SrMnO3 [C2/c] / r²SCAN+U / spacing between the uppermost valence band and the next one of like spin 0.07 eV
rhodochrosite (CMnO3) / r²SCAN+U / spacing between the uppermost valence band and the next one of like spin 0.09 eV
Np3S8Tl4Y [R-3m] / r²SCAN+rVV10 / spacing between the uppermost valence band and the next one of like spin 0.00 eV
CaCe2F4Se2 [I4/mmm] / DFT (r2SCAN) / spacing between the uppermost valence band and the next one of like spin 1.14 eV
Ba2CuF14Sn2 [C2/c] / DFT (r2SCAN) / spacing between the uppermost valence band and the next one of like spin 0.00 eV / energy offset to the valence-band maximum of the other spin channel 0.41 eV
Ag2Bi2S6U [C2/m] / r²SCAN+rVV10 / spacing between the uppermost valence band and the next one of like spin 0.00 eV
C10H22Cl2CuN2 [C2] / r²SCAN+rVV10 / spacing between the uppermost valence band and the next one of like spin 0.92 eV
O12Rb2RhTe3 [R-3m] / DFT (r2SCAN) / spacing between the uppermost valence band and the next one of like spin 0.24 eV
BaAg2RuCl8 [P-1] / r²SCAN+rVV10 / spacing between the uppermost valence band and the next one of like spin 0.00 eV
Cs2CoSiO4 [Cmc21] / r²SCAN+U / spacing between the uppermost valence band and the next one of like spin 0.00 eV
Ac2O6Os [P21/c] / DFT (r2SCAN) / spacing between the uppermost valence band and the next one of like spin 0.03 eV
HgNiO2 [R-3m] / r²SCAN+U / spacing between the uppermost valence band and the next one of like spin 0.03 eV